DFT results

According to HSE06 hybrid DFT, Fr2MoOI5 [#107] (uniaxially strained by -3% along [110]) (remark: not the ground state) has a magnetic moment of 0.11 Bohr magnetons per atom.
According to r2SCAN meta-GGA, CdZn2Te3 [#156] has a cell volume per atom of 30.7 Å³ per atom.
According to optB88-vdW, LaPdCuZn [R3m] (-2.4% biaxial strain in the (11-20) plane) has a cell volume per atom of 20.1 Å³ per atom.
At the DFT (PBEsol) level, YTiIrZn [#216] shows a DOS within ~0.2 eV of E_F of 0.759 states/eV per atom, an average Fermi velocity of 2.911 10⁵ m/s, a Drude plasma energy ħω_p averaged over directions of 3.417 eV and a ρ_0λ averaged over transport directions of 13.46 10⁻¹⁶ Ω m².
According to r2SCAN meta-GGA, Ta4V2C3 [P3m1] (on the lattice of Ta4Nb2C3) has a DOS within ~0.2 eV of E_F of 0.360 states/eV per atom.
According to r2SCAN meta-GGA, BaLuO6Br [#149] (at p = 9 GPa) has a lattice parameter a of 5.347 Å, a unit cell dimension c of 5.176 Å, a D_calc of 6.325 g/cm³, a mean nearest-neighbour distance of 1.906 Å, a shortest O–X distance (X in the first shell) of 1.774 Å and a d_max from O to its first coordination shell of 1.774 Å.
According to r2SCAN meta-GGA, Li2LuBiTe4 [P2/m] has a cell volume per atom of 29.0 Å³ per atom.
According to DFT (PBEsol), Sn2Zn3SSe4 [#160] has a cell volume per atom of 20.8 Å³ per atom.
According to DFT-LDA, HgSbO2I [P21/m] (remark: doubtful: it includes the strain energy of another functional's geometry) has a formation energy of -0.93 eV per atom.
At the HSE06 hybrid DFT level, A15 Mo3Sn [#223] (-3% (001) biaxial strain) shows a cell volume per atom of 15.6 Å³ per atom.
According to r2SCAN meta-GGA, MgZn2In2Se6 [#1] has a hole effective mass (harmonic mean over directions) of 0.447 mₑ, a G_Hill of 19.53 GPa, an isotropic Young's modulus in the Voigt–Reuss–Hill (VRH) scheme of 50.26 GPa, a highest phonon frequency at q = 0 for the cell used in the calculation of 312.6 cm⁻¹, a mixing energy relative to Zn3In2Se6 and Mg3In2Se6 in the R3 structure of 1.554 meV per atom and a ν_VRH of 0.287.
At the DFT (PBEsol) level, Hg2PtCu3 [P-3m1] (remark: without LO-TO splitting) shows a top zone-centre optical mode of 178 cm⁻¹.
According to PET-OMat-S (machine-learned potential), HfMoSn [#107] has a G_Hill of 76.14 GPa, an isotropic Young's modulus in the Voigt–Reuss–Hill (VRH) scheme of 194.0 GPa, a second-order elastic constant C11 of 218.4 GPa, a second-order elastic constant C12 of 110.6 GPa, a second-order elastic constant C13 of 96.03 GPa and a second-order elastic constant C33 of 244.6 GPa.
According to rVV10, WNbS4 [#187] (remark: without LO-TO splitting) has a top zone-centre optical mode of 398 cm⁻¹.
At the rigid-ion Morse (force field) level, Ba2Sr2CaO5 [Cm] shows a G_Hill of 37.50 GPa, an isotropic Young's modulus in the Voigt–Reuss–Hill (VRH) scheme of 95.60 GPa, a highest phonon frequency at q = 0 for the cell used in the calculation of 438.2 cm⁻¹, a ν_VRH of 0.275, a polycrystalline longitudinal sound velocity of 4.763 km/s and an aggregate shear-wave velocity V_S of 2.655 km/s.
According to PET-OMAD-S (machine-learned potential), TiIrRhPt [#47] has a wavenumber of the lowest-lying optical phonon at the Brillouin zone centre (negative if imaginary) of 127.4 cm⁻¹.
At the HSE06 hybrid DFT level, Eu2Pd3 [Immm] shows a cell volume per atom of 23.0 Å³ per atom.
According to r2SCAN meta-GGA, Nb2CoNi5 [#21] has a DOS within ~0.4 eV of E_F of 0.754 states/eV per atom, a highest phonon frequency at q = 0 for the cell used in the calculation of 259.1 cm⁻¹ and a mixing energy relative to NbCo3 and NbNi3 in the I4/mmm structure of 21.40 meV per atom.
According to r2SCAN+SOC, Sn2Si3C4Ge [#160] has a formation energy of 0.43 eV per atom.
According to DFT (PBEsol), CrSnO2 [#194] (+0.75% (11-20) biaxial strain) has a wavenumber of the lowest-lying optical phonon at the Brillouin zone centre (negative if imaginary) of 37.51 cm⁻¹.
At the HSE06 hybrid DFT level, CoFeO3 [#161] shows a cell volume per atom of 9.2 Å³ per atom.
According to PET-OMat-S (machine-learned potential), Hg5Se4Te [#160] (remark: without LO-TO splitting) has a top zone-centre optical mode of 160 cm⁻¹.
According to DFT (PBEsol), LuCuGe [#186] has an electron-phonon resistivity at 300 K of 21.7 μΩ·cm.
At the PET-MAD-S 1.6 (machine-learned potential) level, TlGaPAs [#160] shows a compression modulus of 60 GPa.